At the GGA-PBEsol level, HfO2 with the monoclinic P21/c structure, Sr acceptors on 3.12% of the cation sublattice, O-site vacancies (1.56%) providing charge compensation (Hf31SrO63 SQS supercell, one configuration, matched to the polar phase's (111) plane at 0% biaxial strain, own lowest-energy orientation) (remark: not checked against measurements; the monoclinic phase is strongly distorted) shows a shortest lattice parameter of the pseudocubic cell of 5.061 angstrom, a median of the three pseudocubic lattice parameters of 5.161 angstrom and a longest pseudocubic lattice parameter of 5.401 angstrom. According to r2SCAN+rVV10//rev-vdW-DF2, the reaction Pt(CH3)(CO)* → Pt(CH3)* + CO* on Si-terminated PtSi(011) (axes b < a < c) (remark: this method puts whole depositions too far uphill; a pose with a barely broken bond is lower) has an energy of reaction with all species adsorbed separately of 0.76 eV. At the PW6B95-D3(BJ)//ωB97X-D3(BJ) level, the homogeneous gas-phase silylation step AlH(CH3)2 + Si2Cl6 → Al(SiCl3)(CH3)2 + SiHCl3 (remark: not checked against measurements) shows a ΔH_rxn at 298 K of -18.6 kJ/mol. According to harmonic transition-state theory on rev-vdW-DF2, the dissociation of adsorbed cyclo[CH(SiCl)CHCHCHCH] into adsorbed Cp and SiCl on the Si-terminated C49-TiSi2(021) surface (lattice parameters a < c < b) (remark: this method missed its lab check on barriers) has a lg(k_fwd/s⁻¹) at 200 °C of 7.3, a lg(k_fwd/s⁻¹) at 300 °C of 8.5, a lg(k_fwd/s⁻¹) at 400 °C of 9.4 and a log10 of the backward rate constant in site⁻¹ s⁻¹ at 300 °C and unit coverages of 6.6. According to scalar-relativistic PBE0, the Ca–Y pair (neutral atoms, isolated) (lowest-energy electronic solution found, vs. two non-interacting atoms) (remark: not checked against measurements) has an interaction potential at an internuclear distance of 1.2 Å of 62.71 eV, an interaction potential at an internuclear distance of 1.3 Å of 43.13 eV, an interaction potential at an internuclear distance of 1.4 Å of 29.82 eV, an interaction potential at an internuclear distance of 1.5 Å of 20.66 eV, an interaction potential at an internuclear distance of 1.6 Å of 14.32 eV and an interaction potential at an internuclear distance of 1.8 Å of 6.973 eV. According to r2SCAN meta-GGA, Ag replacing Si at the (112)[1-10] STGB in C11b MoSi2 (solute at the Si site with the most free volume, 1 atom per 0.82 nm²) (remark: not checked against measurements) has a segregation energy from substitutional solution in the MoSi2 bulk (negative when the solute is bound) of -0.79 eV. According to r2SCAN meta-GGA, an O atom (bonded to 2 In and 2 Zn; 3.63 Å from the defect) at an O vacancy (charge +2; the missing O was bonded to 1 In and 3 Zn; nearest metals Zn at 1.9 Å, Zn at 2.1 Å, In at 2.6 Å, Zn at 2.9 Å and Ga at 3.3 Å) in amorphous InGaZnO4 quenched at 270 K/ps (remark: not checked against measurements; a learned potential made the glass; includes a lasting rearrangement of the glass; without the cell's charged background, about 0.2 eV higher per unit of positive charge; with the core hole its sign may differ) has an initial-state contribution to the O 1s binding energy shift from the average over O atoms in the defect-free film of -0.80 eV and an initial-state O 1s core-level binding energy shift relative to the same atom in the defect-free structure of -0.27 eV. At the rev-vdW-DF2 level, atomic Cl adsorbed on Al/Ni-terminated NiAl(110) precovered with 6.4 CH per nm² (in-plane cell area 0.94 nm²) (remark: the surface itself rearranges; the layer has a lower arrangement that the search missed) shows a Bader charge on the adsorbate (net) of -0.80 e, a work function change upon adsorption, ΔΦ of 0.61 eV and a highest harmonic vibrational frequency of the adsorbate of 293 cm⁻¹. According to rev-vdW-DF2, the reaction Mo(CH2CHCH2)Cp(CO)2* → MoCp(CO)2* + CH2CHCH2* on Mo(110) (remark: this method puts whole depositions too far uphill) has an energy of reaction with all species adsorbed separately of -1.34 eV. According to r2SCAN+rVV10, benzaldehyde adsorbed on bare Cu2O(111) (coverage 0.81 per nm², intact) has an adsorption energy (negative if bound) of -1.70 eV. At the r2SCAN+rVV10 level, tetrakis(dimethylamido)hafnium adsorbed on a full inhibitor layer of pyridine (bound by pyridine → C5H4N* + ½ H2; 4.7 per nm²) on clean (110) surface of tungsten (A = 1.48 nm² per cell) shows a min. d(H···H) between adsorbate and inhibitor of 2.14 angstrom, a precursor Hf height above the top non-hydrogen atom of the undisturbed layer of 3.8 angstrom and a Bader charge of the adsorbate of 0.01 e. According to r2SCAN on r2SCAN+rVV10 geometries, the reaction Si-O + H2 → Si-H + H-O of one molecule with one Si-O bond in vitreous SiO2 (lowest-lying among such bonds considered) (remark: the same calculation in r2SCAN+rVV10 missed its lab check on reaction energies; a learned potential made the glass) has a reaction energy ΔE referenced to the isolated molecule and the bare glass, negative if favorable of 0.35 eV. According to r2SCAN meta-GGA, a defect pair of a Zr-on-Hf substitution and the O vacancy in m-HfO2 (at the O site with 4 Hf neighbors (average distance 2.20 Å), spin moment 1 μB in the -1 charge state and 0 μB in the -2 charge state) (remark: the spin is unsure; one charge would lose its carrier to a band; such energies were too low in their lab check) has a vertical electron photoionization energy of the defect in charge state -2 of 0.43 eV. At the CCSD(T)//ωB97X-D3(BJ) level, dissociative ionization of gaseous SiHFI into SiFI + H⁺ + 2 e⁻ by electron impact (remark: not checked against measurements) shows an Eth (thermochemical, 0 K) of 15.54 eV. According to HSE06-D3(BJ)//r2SCAN+rVV10, MoCl5 adsorbed on a full inhibitor layer of methanesulfonic acid (bound by MeSO3H + NH2* → CH3SO3* + NH3; 3.4 per nm²), less one molecule per cell, on amorphous Si3N4 with surface densities of 4.3 NH2 and 4.3 NH per nm² (A = 1.16 nm² per cell) (remark: not checked against measurements; one patch of a glass that a learned potential made; the slab has a lower form) has an E_ads of the molecule (negative = bound) of -1.19 eV. At the transition-state theory on optB88-vdW//r2SCAN+rVV10 level, the reaction C5H13O2Si* + H* → C3H8 + C2H6O2Si* at a full inhibitor layer of trimethoxy(propyl)silane (bound by Si(nPr)(OMe)3 + H* → SiC5H13O2* + CH4O; 1.6 per nm²) on amorphous Ta2O5 with 4.7 OH per 100 Å² of surface (A = 1.27 nm² per cell) (remark: r2SCAN+rVV10 missed its lab check on layers' densities and losses; one patch of a glass that a learned potential made; the slab has a lower form; with estimated vibrations) shows a log10 k_fwd (k_fwd in s⁻¹) at 250 °C of -3.4. At the HSE06 on r2SCAN geometries level, an O atom (bonded to 2 In and 1 Ga; 2.71 Å from the defect) at an O vacancy (charge +2; the missing O was bonded to 2 In and 1 Ga; nearest metals Ga at 2.2 Å, In at 2.5 Å, In at 2.6 Å, Ga at 3.1 Å and In at 3.4 Å) in amorphous phase of In-Ga-Zn-O with 1:4:1 cation stoichiometry (remark: such values missed their lab check; a learned potential made the glass) shows an oxygen-17 quadrupolar coupling C_Q of 5.43 MHz. According to rev-vdW-DF2, atomic Co adsorbed on Co/Si-terminated CoSi(100) precovered with 8.5 SiCl per nm² (in-plane cell area 1.17 nm²) (remark: this method missed its lab check on clean surfaces; the layer rearranges into a higher form than its reference, and a lower one may exist; the search may have missed a lower arrangement of the layer) has a formation energy with respect to Co(s) of -0.80 eV and an E_ads − E_ads(clean surface), positive if weaker of -1.92 eV. According to ωB97M-V//r2SCAN+rVV10, OH adsorbed at the bare (100) facet of MgO (molecularly adsorbed at 0.71 per nm²) (remark: not checked against measurements) has an adsorption energy (negative if bound) of -0.83 eV. According to HSE06 + transition-state theory with r2SCAN prefactors, hydrogen interstitial (H_i) in amorphous In-Ga oxide with In:Ga = 1:2 (model 8 (180 atoms/cell)) (remark: a learned potential made the glass; the activation energy is too high, to judge by measurements) has an Ea of defect diffusion in charge state +1, 100–400 °C of 1.68 eV and a log10 of the diffusion prefactor in cm²/s (charge +1, 100 to 400 °C) of -0.8. At the PBEsol on r2SCAN geometries level, vacancy-mediated Ni diffusion in ZrB2 in P6/mmm, #191 (occupying the Zr lattice site, associated with a missing Zr atom) (remark: not checked against measurements; an upper bound; a lower path may be missing; activation energies built on it missed their lab check) shows a migration energy in the (001) plane of 4.24 eV and a highest saddle-point energy for solute jumps, relative to the most stable solute–vacancy pair of 0.93 eV. According to PBEsol on r2SCAN geometries, interstitial H at the I2 stacking fault on (0001) in CdS in P63mc (charge +1) (remark: not checked against measurements) has a minimum segregation energy over sites in the planar fault, for the side of the polar fault on which the defect has the lower energy, negative if bound to the fault of 0.009 eV and a dopant segregation energy at the most favorable site near the fault, taken from the side of the polar fault with the lower dopant energy, negative values meaning segregation is favored of -0.009 eV. According to HSE06 hybrid DFT, polar orthorhombic (Pca21) ZrO2 with La on 3.12% of the cation sites, Y on 3.12% of the cation sites and compensating vacancies on 1.56% of the O sites (stress-free, one quasi-random Zr30LaYO63 cell) (remark: not checked against measurements) has a calculated energy gap (counting any defect levels) of 4.92 eV. According to r2SCAN+rVV10, an unsupported 8-cation-layer (101) slab cleaved from ferroelectric o-Hf0.5Zr0.5O2 (Pca21) (polar axis along c, alternating Hf and Zr planes, 1 H2O adsorbed per 37 Å² surface cell on each side) (remark: not checked against measurements) has an energy of the parent bulk crystal relative to the bulk monoclinic (P21/c) phase of 38.7 meV per cation. According to HSE06 on r2SCAN+rVV10 geometries, polar orthorhombic ZrO2 (space group Pca2_1) with 12.5% of the cations replaced by Lu and 12.5% by Nb (zero stress, single Zr24Lu4Nb4O64 SQS cell, homogeneous polarization switching with polar and spacer layers interchanged) (remark: another path to the same state is lower) has a calculated energy gap (at the transition state) of 5.11 eV. At the HSE06 on r2SCAN geometries level, GaAs in F-43m, #216 (under uniaxial strain perpendicular to (111), in-plane lattice parameters fixed) (remark: past the first instability in r2SCAN; on a coarse k-mesh that may miss the band edges) shows a bandgap at the r2SCAN peak stress of 0.24 eV. At the PW6B95-D3(BJ)//ωB97X-D3(BJ) level, the reactant complex of the gas-phase protolysis NbBr5 + HCOOH → Nb(HCOO)Br4 + HBr (singlet) (remark: not checked against measurements) shows an enthalpy minus the summed enthalpies of the isolated reactants, all at 298 K of -69.6 kJ/mol. According to r2SCAN meta-GGA, silicon impurity at the CSL Σ5 (210)[001] symmetric tilt boundary in fcc rhodium (solute concentration at the boundary of 1 atom/0.81 nm²) (remark: this method missed its lab check) has a solute segregation energy to the lowest-energy site from a substitutional site in bulk Rh (negative if bound) of -0.92 eV. According to DD-RSH-CAM, As on O's site in cubic SrTiO3 in Pm-3m has a shortest As–Ti separation, defect charge -1 of 2.26 angstrom and a distance of the As atom from the lattice site, charge -1 of 0.15 angstrom. According to a mean-field microkinetic model on r2SCAN+rVV10//rev-vdW-DF2 (worse than guessing on published processes), iridium thermal ALD on the Ir(111) surface by alternating IrCl(CO)3 and CH3CH2OH pulses (doses: 10 Pa for 2 s then 100 Pa for 10 s, with 5 s purges) (remark: this model missed its lab check; the model has no sink for the precursor's carbon, so any that stays limits growth; no growth of Ir; that may be false, as this functional puts deposition too far uphill) has a net Ir atom uptake per ALD cycle at 200 °C of 0.014 atoms/nm². At the CCSD(T)//PBE0-D3(BJ) level, the gas-phase reaction ZnCl(hmds) → ZnCl + hmds (hmds: bis(trimethylsilyl)amido) (remark: not checked against measurements) shows a BDE_298 of 411.5 kJ/mol. At the ωB97M-V without VV10//ωB97X-D3(BJ) level, gaseous TiCl2(NH2)2 (name: diamidodichlorotitanium) shows a dipole moment of 3.45 D.